DFT results

According to DFT-HSE06, Al vacancy in Ga3AlO6 (R-3) has an emission FWHM at 300 K for electron capture in charge state -2 of 0.75 eV.
At the DFT-HSE06 level, Ge on Si's site in 3C-SiC (F-43m) (remark: shallow levels aren't counted) shows a charge state stable across the entire band gap of 0 e.
At the r2SCAN+rVV10 level, PaO2Cl (Cmcm) shows an E_vac − E_CBM (monolayer) of 5.16 eV, a monolayer thickness excluding van der Waals radii of 7.24 angstrom, a bulk layer spacing d of 9.36 angstrom and a shortest distance between atoms in adjacent layers of 3.61 angstrom.
At the r2SCAN with HSE06 band edges level, Na vacancy in KNa2YSi6O15 (Imma) (remark: further charges may be stable) shows a (0/-1) charge transition level above the VBM of 1.88 eV and a (0/-1) charge transition level below the CBM of 4.83 eV.